Calculated properties

Within r2SCAN, alpha-VIr (space group Cmmm) is found to have a N(EF) with SOC of 0.43 per eV per atom and a cohesive energy with SOC of 6.11 eV per atom.

La₃Co₄Ga₄ (space group I-43m) was studied in r2SCAN, where its largest spin magnetic moment in an atom-centered sphere equals 1.28 μ_B and its energy of the lowest competing magnetic order relative to the lowest altermagnetic order equals -2.2 meV per magnetic atom.

Within r2SCAN, BaSnF₆ (barium hexafluorostannate) (space group R-3) is found to have a G-modulus of 26.3 GPa, a Young's modulus of elasticity of 65.6 GPa, a negative ratio of transverse to axial strain of 0.25, a theoretical density of 5.25 g/cm3, a bulk modulus (K) of 42.7 GPa and a universal anisotropy index A^U of 0.77.

V₄CrNi (space group P4/mmm) was studied in r2SCAN, where its cell volume per atom equals 12.6 Å³ per atom.

Ba4GdMn3O12 (space group R-3m) was studied in r2SCAN+U, where its cell volume per atom equals 14.0 Å³ per atom.

Pd₅Te₂ (space group C2/m) was studied in r2SCAN, where its cell volume per atom equals 17.5 Å³ per atom.

Within r2SCAN, Ta₂VMn (space group P4/mmm) is found to have an ε2^inter(0.5 eV) of 84, an ε2^inter(0.75 eV) of 48, an ε2^inter(1 eV) of 37, an ε2^inter(1.25 eV) of 32, an ε2^inter(1.5 eV) of 24 and an ε2^inter(2 eV) of 24.

MnFeB₂ (space group Pmc2₁) was studied in r2SCAN (remark: metallic, and in good metals electrons carry most of the heat), where its Pugh's ratio B/G equals 1.09, its longitudinal acoustic velocity equals 8.03 km/s, its transverse sound velocity equals 5.16 km/s, its average acoustic velocity equals 5.66 km/s, its Debye temperature equals 832 K and its κL,min equals 2.5 W m⁻¹ K⁻¹.

Within r2SCAN, NaTl₂RhF₆ (space group Fm-3m) is found to have a formation enthalpy of -2.19 eV per atom.

Within r2SCAN+rVV10, Cs₆SrI₈ (space group R-3) is found to have a cell volume per atom of 52.3 Å³ per atom.

Within r2SCAN+rVV10, LaZrSb (space group P4/nmm) is found to have a bare intraband plasma frequency ħω_p of 3.12 eV, a minimum unscreened ħω_p over polarizations of 1.75 eV, a lowest plasmon energy of 14.47 eV, a solar absorptivity of the opaque material of 53 %, a fraction of daylight transmitted by a 10-nm-thick film of 35 % and a width of the hyperbolic region of 0.00 eV.

Ti₂TeSe₃ (space group Pm) was studied in r2SCAN+rVV10, where its stiffness matrix element C44 equals 13.1 GPa, its stiffness matrix element C55 equals 12.0 GPa, its stiffness matrix element C66 equals 39.7 GPa, its stiffness matrix element C15 equals 3.6 GPa, its stiffness matrix element C25 equals -3.8 GPa and its stiffness matrix element C35 equals 0.1 GPa.

Li₂PmYS₄ (space group P2/m) was studied in r2SCAN, where its formation enthalpy equals -2.09 eV per atom.

Ag₂Sn (space group C2/m) was studied in r2SCAN, where its calculated E_gap with SO coupling equals 0.00 eV.

Na3DyBi2Se6 (space group C2/m) was studied in r2SCAN+rVV10 (remark: 4f levels left out), where its distance to the convex hull equals 3 meV/atom, its theoretical density equals 5.99 g/cm3 and its formation energy per atom including spin-orbit coupling equals -1.189 eV per atom.

Within r2SCAN, AgPdInF6 (space group P42nm) is found to have a formation enthalpy of -1.95 eV per atom.

AlH5 (space group P2/m) was studied in r2SCAN+rVV10 shifted to the HSE06 gap, where its zero-frequency electronic refractive index equals 1.69, its high-frequency dielectric constant ε∞ equals 2.85, its refractive index at 589 nm equals 1.72, its zero-frequency electronic birefringence Δn(0) equals 0.176, its optical anisotropy Δn (589 nm) equals 0.195 and its Abbe coefficient equals 30.

Within r2SCAN, Fe₅Zn₃ (space group Cmmm) is found to have an electronic DOS at the Fermi energy of 0.49 per eV per atom.

DyErAg₂Te₄ (space group Cmm2) was studied in r2SCAN+rVV10 (remark: 4f levels left out), where its distance to the convex hull equals 0.0 meV/atom, its theoretical density equals 7.61 g/cm3 and its formation energy per atom including spin-orbit coupling equals -1.055 eV per atom.

Within r2SCAN+U, K₂CoCl₂F₂ (space group C2/m) is found to have a formation enthalpy of -2.25 eV per atom.

C₆H₈N₂O₂ (space group P2₁/c) was studied in r2SCAN+rVV10, where its B0 equals 17 GPa.

C₉H₉N₃O₂ (space group P-1) was studied in r2SCAN+rVV10, where its G-modulus equals 6.3 GPa, its Young's modulus of elasticity equals 16.6 GPa, its negative ratio of transverse to axial strain equals 0.31, its theoretical density equals 1.56 g/cm3, its bulk modulus (K) equals 13.8 GPa and its universal anisotropy index A^U equals 6.7.

Within r2SCAN+rVV10, C₁₂H₁₄N₂O₈S₂ (space group P2₁/c) is found to have a calculated energy band gap of 3.40 eV.

Within r2SCAN+rVV10 shifted to the HSE06 gap, Cs₂ZrSb₂ (space group Ibam) is found to have a zero-frequency electronic refractive index of 2.81, a high-frequency dielectric constant ε∞ of 7.89, a refractive index at 589 nm of 2.56, a zero-frequency electronic birefringence Δn(0) of 1.003, an optical anisotropy Δn (589 nm) of 0.263 and an energy at which direct absorption first reaches 1 per micrometre of 0.87 eV.